Computed values

Q: What does PET-MAD-S 1.6 (machine-learned potential) give for a neutral P antisite on the N site (P_N) in AlGaNP (Pmm2) (32-atom supercell at -0.5% (001) epitaxial strain ({001} in tetragonal indexing), pure-element chemical potentials)?
A: The ΔEf is 0.4 eV.

Task: estimate the WC result for a neutral Sb antisite on the Sn site (Sb_Sn) in CdSnSb2 (cadmium tin antimonide) (P3m1) (36-atom supercell, referenced to the pure elements) (remark: doubtful: it includes the strain energy of another functional's geometry).
Answer: ΔEf 0.7 eV

Task: estimate the PBE+D3(BJ) result for a neutral Se antisite on the Mo site (Se_Mo) (next to 6 Se) in MoSSe (P-6m2) (24-atom supercell, referenced to the pure elements).
Answer: ΔEf 5.4 eV

Task: estimate the MACE-MPA-0 (machine-learned potential) result for a neutral Al vacancy (V_Al) (site 2 of 3) in IrCoCu2Al4 intermetallic (Cmm2) (32-atom supercell, referenced to the pure elements).
Answer: ΔEf 2.6 eV

Task: estimate the DFT-PBEsol result for a neutral S vacancy (V_S) in GaAlS3 (gallium aluminum sulfide) (R3c) (40-atom supercell, referenced to the pure elements).
Answer: ΔEf 2.6 eV

Q: What does DFT-r2SCAN give for a neutral Ru vacancy (V_Ru) in MoRu3 intermetallic (P6_3/mmc) (24-site supercell, μ_Mo at the Mo-rich limit)?
A: The ΔEf is 2.6 eV.

Task: estimate the PBE+D3(BJ) result for a neutral Al-on-In antisite (site 1 of 3) in InAlSe2 (Cm) (36-atom cell, from the pure elements).
Answer: ΔEf -0.4 eV

Q: What does DFT-PBE give for a neutral Sn vacancy (V_Sn) in ordered Sn0.5Si0.5O2 (Cmmm) (24-atom supercell, referenced to the pure elements) (remark: doubtful: it includes the strain energy of another functional's geometry)?
A: The ΔEf is 7.8 eV.

Task: estimate the PBE+D3(BJ) result for a neutral Cl vacancy (V_Cl) (site 1 of 2) in RbCsO6Cl2 (R3m) (30-atom supercell, referenced to the pure elements) (remark: doubtful: it includes the strain energy of another functional's geometry).
Answer: ΔEf 1.2 eV

Task: estimate the SevenNet-0 (machine-learned potential) result for a neutral Ge-on-Si antisite (site 1 of 2) in GeSi5N8 (I-4) (28-atom cell, from the pure elements).
Answer: ΔEf 2.2 eV

Q: What does r2SCAN+rVV10 give for a neutral Si vacancy (V_Si) in orthorhombic tridymite (silica) (C222_1) (36-site supercell, μ_O at the O-rich limit) (remark: doubtful: it includes the strain energy of another functional's geometry)?
A: The ΔEf is 8.0 eV.

Task: estimate the vdW-DF-C09 result for a neutral Se vacancy (V_Se) (site 1 of 2) in ε-indium monoselenide (P-6m2) (32-site supercell, μ_Se at the Se-rich limit) (remark: doubtful: it includes the strain energy of another functional's geometry).
Answer: ΔEf 2.4 eV

Q: What does DFT-PBEsol give for a neutral Ti vacancy (V_Ti) (site 1 of 2) in HfWTi2O8 (hafnium tungsten titanium oxide) (Cmm2) (24-atom supercell, referenced to the pure elements)?
A: The ΔEf is 3.8 eV.

Q: What does PET-MAD-S 1.6 (machine-learned potential) give for a neutral Rh antisite on the Te site (Rh_Te) in rhodium monotelluride (P6_3/mmc) (32-site supercell, μ_Rh at the Rh-rich limit)?
A: The ΔEf is 1.7 eV.

Task: estimate the DFT-PBEsol result for a neutral Zr-on-Ti antisite in HfZr2TiN4 (R3m) (32-atom cell, from the pure elements).
Answer: ΔEf 0.0 eV

Task: estimate the r2SCAN+D3(BJ) result for a neutral As vacancy (next to 3 Ga and 1 In) in In2Ga2AlAs5 (Cm) (30-atom cell, from the pure elements) (remark: doubtful: it includes the strain energy of another functional's geometry).
Answer: ΔEf 3.4 eV